First-principles data

* CrPI, 2D form: rev-vdW-DF2 (remark: doubtful) work function 4.6 eV
* TaS<sub>2</sub>, 2D form, bilayer, 180° twist, S above a hollow site: DFT (LDA) work function 6.2 eV
* HfSTe, 2D form: DFT (LDA) work function 5.1 eV